Formula  Symmetry  Case  Functional  Result
LiAl7  No. 123  -  DFT-PBEsol  heat of formation -0.03 eV per atom
YPd3H  No. 194  -  DFT (r2SCAN)  phonon-limited resistivity at 300 K along the most conductive direction (r2SCAN) 4.35 micro-ohm cm; ρ_max/ρ_min over crystal directions in r2SCAN 4.71; phonon-limited resistivity at 77 K from the Ziman formula (r2SCAN) 1.58 micro-ohm cm; r2SCAN relative temperature coefficient of the electron-phonon resistivity, d(ln ρ)/dT, at 300 K 0.372 % per K; Drude relaxation time at 300 K (r2SCAN) 36.5 fs; intraband plasma energy at the r2SCAN level 3.82 eV
LiNbRhGa  No. 216  -  r2SCAN+rVV10  energy above the convex hull of competing phases -79 meV/atom
KC2O3F3  No. 1  -  DFT (r2SCAN)  calculated electronic band gap 6.67 eV
Sr2Au2GeSi  No. 187  -  DFT (r2SCAN)  theoretical density 7.43 g/cc; cohesive energy 3.88 eV per atom; N(EF) 0.498 per eV per atom
Hg(SCN)Cl  No. 62  -  r2SCAN+D4  heat of formation -0.07 eV per atom
tantalum monohydride  No. 152  -  DFT (r2SCAN)  minimum optical vibrational frequency 129 1/cm; maximum phonon frequency ω_max at the Gamma point (no NAC) 1399 1/cm; hydrogen vibration frequency with the remaining atoms frozen 1271 1/cm
LuGeTe4  No. 63  -  r2SCAN+D4, for the best-conducting or the mean polarisation  lowest plasmon energy ħω_p (highest-conductivity or averaged polarization) 2.30 eV
baddeleyite-type scandium oxyfluoride  -  -  vdW-DF3-opt2  magnetic moment 0.00 μB per atom
NaSrSbF6  P3  -  G0W0 with spin-orbit coupling  calculated electronic band gap 7.69 eV
ThCr2Si2-type BaCu2S2  -  gap: HSE06, wavelength: 589, thickness: 500  DFT (r2SCAN)  calculated EP at the smallest direct gap 1.53 eV
KCu4S3  No. 123  -  r2SCAN+rVV10  heat of formation -0.53 eV per atom
Y6B7F6  No. 38  -  a learned potential, harmonic, on a structure that the potential relaxed and DFT didn't  frequency of the softest zone-centre optic mode with a machine-learning interatomic potential (negative when imaginary) -23 1/cm; maximum phonon frequency at Γ from a machine-learned interatomic potential (no NAC) 1369 1/cm; lowest phonon frequency at cell-doubling wavevectors from a machine-learning potential (negative if imaginary) -12 1/cm; imaginary soft-mode frequency from an ML potential (most negative value, 0 if none) -23 1/cm; MLIP maximum phonon frequency 1379 1/cm
Li3AuO  Pm-3m  -  DFT (r2SCAN)  nuclear quadrupole resonance (NQR) frequency of lithium-7 0.246 MHz; ⁷Li quadrupolar coupling constant 0.491 MHz
SrZnSi  P63/mmc  -  DFT (r2SCAN)  intraband plasma energy at the r2SCAN level 1.74 eV; ρ(300 K) for 8 nm × 8 nm wire from r2SCAN 111.9 micro-ohm cm; phonon-limited resistivity at 77 K from the Ziman formula (r2SCAN) 10.59 micro-ohm cm; temperature coefficient of resistivity (TCR) due to electron-phonon scattering at 300 K 0.37 % per K; Drude relaxation time at 300 K (r2SCAN) 21.3 fs; ρ_max/ρ_min over crystal directions in r2SCAN 4.27
Tc2O5F4  No. 2  -  r2SCAN+rVV10  heat of formation -1.78 eV per atom